{"compound": "Ba₂BeTe₃", "space_group": "No. 62", "method": "r²SCAN", "net magnetic moment μ [μ_B/atom]": 0.00}
{"compound": "CuMg₁₄AlO₁₆", "space_group": "No. 47", "method": "HSE", "net magnetic moment μ [μ_B/atom]": 0.00}
{"compound": "ErSi", "space_group": "Pnma", "method": "r²SCAN", "remark": "4f moments left out", "net magnetic moment μ [μ_B/atom]": 0.00}
{"compound": "Cu₂Pa₄O₁₁", "space_group": "No. 15", "method": "r²SCAN+U", "net magnetic moment μ [μ_B/atom]": 0.00}
{"compound": "Ta₃SeS₈", "space_group": "No. 11", "method": "vdW-DF-cx", "net magnetic moment μ [μ_B/atom]": 0.00}
{"compound": "Nb₂VGe₂", "space_group": "No. 127", "method": "GGA-PBEsol", "net magnetic moment μ [μ_B/atom]": 0.00}
{"compound": "La₃MoC₃", "space_group": "No. 176", "method": "r²SCAN", "net magnetic moment μ [μ_B/atom]": 0.00}
{"compound": "IrTe₃", "space_group": "No. 14", "method": "r²SCAN+rVV10", "net magnetic moment μ [μ_B/atom]": 0.00}
{"compound": "VTcN₄H₄", "space_group": "No. 57", "method": "r²SCAN+rVV10", "net magnetic moment μ [μ_B/atom]": 0.00}
{"compound": "BaMn₂OTe₂", "space_group": "No. 44", "method": "r²SCAN+rVV10", "net magnetic moment μ [μ_B/atom]": 0.00}
{"compound": "DyCu2In", "space_group": "Fm-3m", "method": "r²SCAN", "remark": "4f moments left out", "net magnetic moment μ [μ_B/atom]": 0.00}
{"compound": "TlBi₃Te₂I₆", "space_group": "No. 7", "method": "r²SCAN+rVV10", "net magnetic moment μ [μ_B/atom]": 0.00}
{"compound": "Ba₄Bi₃TeO₁₂", "space_group": "No. 148", "method": "r²SCAN+rVV10", "net magnetic moment μ [μ_B/atom]": 0.00}
{"compound": "K6O", "space_group": "I4/mmm", "method": "r²SCAN", "net magnetic moment μ [μ_B/atom]": 0.00}
{"compound": "TaIrAl", "space_group": "No. 63", "method": "r²SCAN", "net magnetic moment μ [μ_B/atom]": 0.00}
{"compound": "GdYO₂Te", "space_group": "No. 107", "method": "r²SCAN", "net magnetic moment μ [μ_B/atom]": 0.00}